[BLYP] tetragonal CIn2Ti4 (I41/amd), (0 0 1) surface, 19.1 Å thick (remark: doubtful: it includes the strain energy of another functional's geometry): surface energy = 0.67 J/m²
[PBEsol] tetragonal AgAu5Ga (P4/mmm), Li(Ga), substitution level 1/4: density of states within about 0.4 eV of the Fermi level = 0.305 states/eV per atom
[LDA] orthorhombic GeLa2Ni4P3 (Cmm2), Sb(P) (site 3 of 3), substitution level 1/9 (remark: doubtful: it includes the strain energy of another functional's geometry): substitution energy = 1.01 eV
[WC] tetragonal Cl2FRb (P4/mmm): theoretical band gap = 2.07 eV
[MACE-MPA-0 (machine-learned potential)] Hf4Se (I-42d): volume = 21.2 Å³ per atom
[HSE12s] orthorhombic AsHf (Cmcm), (0 1 0) surface, 9.7 Å thick: density of states within about 0.2 eV of the Fermi level = 0.492 states/eV per atom
[PBEsol] tetragonal CeOs2Si2 (I4/mmm): volume = 16.7 Å³ per atom
[r²SCAN+SOC] trigonal Ag7Au2 (P-31m), Ni(Au), 25% Ni-doped: density of states within about 0.4 eV of the Fermi level = 0.350 states/eV per atom
[optB86b-vdW] tetragonal AlIr2TiY (I-4m2), (1 0 0) surface, 8.0 Å thick: theoretical band gap = 0.00 eV
[LDA] Au6BaSr2, slab model of the (10-10) surface, approximately 7 Å in thickness, {11-20}-oriented in the parent hexagonal frame, copper in place of the outermost gold: density of states within about 0.2 eV of the Fermi level = 0.387 states/eV per atom
[r2SCAN] monoclinic HfMoN6Ti4 (C2/m), (1 0 0) surface, 9.1 Å thick: work function = 3.42 eV
[r2SCAN] orthorhombic GaO8RuSr4 (Cmmm), neutral Sr(i), 28-atom supercell (remark: not the ground state): largest shift of a host atom = 0.441 Å